orthorhombic CsHgScSe3 in Cmcm, No. 63 by r2SCAN+rVV10 → distance to the next valence band 0.08 eV
Ag2InBSe4 in I-4 by r2SCAN → distance to the next valence band 0.81 eV
orthorhombic Cs2TiP2 in Ibam, No. 72 by r2SCAN+rVV10 → distance to the next valence band 0.79 eV
trigonal BiHgTeI in P3m1, No. 156 by r2SCAN+rVV10 → distance to the next valence band 0.86 eV
pre-perovskite PbTiO3 by r2SCAN → distance to the next valence band 0.57 eV
orthorhombic KCuZrS3 in Cmcm, No. 63 by r2SCAN → distance to the next valence band 0.28 eV
TlInSiS4 in Pnma by r2SCAN+rVV10 → distance to the next valence band 0.00 eV
monoclinic C10H4N4S4 in P21/c, No. 14 by r2SCAN+rVV10 → distance to the next valence band 0.06 eV
rhombohedral CaPtO3 in R-3, No. 148 by r2SCAN → distance to the next valence band 0.13 eV
monoclinic Ga2TeSe2 in Cc, No. 9 by r2SCAN+rVV10 → distance to the next valence band 0.04 eV
tetragonal Sc2Ti2O5Se2 in I4/mmm, No. 139 by r2SCAN → distance to the next valence band 0.00 eV
monoclinic Zr2CoRhSb2 in Pm, No. 6 by r2SCAN → distance to the next valence band 0.01 eV